DFT results

At the r²SCAN level, AuCu2Ni3Sn2 [Pm] shows a density of states within about 0.2 eV of the Fermi energy of 0.495 states/eV per atom.
At the GGA-PBEsol level, AuNiSn8 [C222] (-2.25% uniaxial deformation along [010], cell otherwise fixed) shows a density of states within about 0.2 eV of the Fermi energy of 0.371 states/eV per atom and a uniaxial stress σ (positive in tension) of -2.678 GPa.
At the GGA-PBE level, SSeV2 [Pmmn] (under biaxial strain of +1.6% in the (010) plane, other dimensions fixed) shows a density of states within about 0.2 eV of the Fermi energy of 0.898 states/eV per atom.
According to LDA, As6Bi [C2/m] has a density of states within about 0.2 eV of the Fermi energy of 0.455 states/eV per atom.
According to GGA-PBEsol, InNaO [P4/mmm] has a density of states within about 0.2 eV of the Fermi energy of 0.220 states/eV per atom and an average Fermi velocity of 5.517 10⁵ m/s.
At the r²SCAN level, Si4TiW [Amm2] (under uniaxial strain of -3.6% in the [001] direction) shows a density of states within about 0.2 eV of the Fermi energy of 0.441 states/eV per atom, an E_strained − E_unstrained of 12.16 meV per atom and a uniaxial stress σ (positive in tension) of -8.573 GPa.
According to r²SCAN, MoN3W2 [Immm] (keeping the Hf2MoN3 lattice) has a density of states within about 0.2 eV of the Fermi energy of 0.842 states/eV per atom.
According to MS2, AuCuNiSn [Pmn2_1] has a density of states within about 0.2 eV of the Fermi energy of 0.445 states/eV per atom.